First-principles data

1. PtMg2Ba in Cmcm: r2SCAN bulk elastic modulus 38 GPa
2. ZnIrZr2 in Fm-3m: r2SCAN bulk elastic modulus 156 GPa
3. Th3P2Te in P63/mmc: r2SCAN bulk elastic modulus 100 GPa
4. Rh3Ge in I4/mcm: r2SCAN bulk elastic modulus 239 GPa
5. La24DyGa7O48 in Cm: r2SCAN bulk elastic modulus 122 GPa
6. Sb2AsSe2 in R-3m: r2SCAN+D4 bulk elastic modulus 37 GPa
7. Hf3C2 in Fddd: r2SCAN bulk elastic modulus 180 GPa
8. GaAuZr in P-6m2: r2SCAN bulk elastic modulus 138 GPa
9. GdRb3Br6 in C2: r2SCAN+rVV10 bulk elastic modulus 8 GPa
10. Ta2InSe4 in Imm2: r2SCAN+rVV10 bulk elastic modulus 49 GPa
11. PtHfLa in P4/nmm: r2SCAN bulk elastic modulus 96 GPa
12. AlHf3 in P63/mmc: r2SCAN bulk elastic modulus 113 GPa
13. Mn4CaO8 in P-1: r2SCAN bulk elastic modulus 96 GPa
14. SnRbTe3 in P-1: r2SCAN+rVV10 bulk elastic modulus 15 GPa
15. Y2SiTe in I41/amd: r2SCAN bulk elastic modulus 64 GPa
16. MgHf in P4/nmm: r2SCAN bulk elastic modulus 65 GPa
17. cubic perovskite BiBaO3: r2SCAN bulk elastic modulus 122 GPa [expt.: BiBaO3 (C2/m): bulk modulus 157 GPa (high-pressure X-ray diffraction)]
18. SnPtSi in F-43m: r2SCAN bulk elastic modulus 127 GPa
19. monoclinic Pt3Si: r2SCAN bulk elastic modulus 219 GPa
20. NiHg2TeO6 in R-3: r2SCAN bulk elastic modulus 156 GPa
21. Tm2BaSe4 in Pnma: r2SCAN bulk elastic modulus 58 GPa
22. orthorhombic MnYO3 in Pnma: r2SCAN+U bulk elastic modulus 172 GPa
23. AgCu4Sc in F-43m: r2SCAN bulk elastic modulus 132 GPa
24. ZnCdMg14O16 in P4/mmm: r2SCAN bulk elastic modulus 166 GPa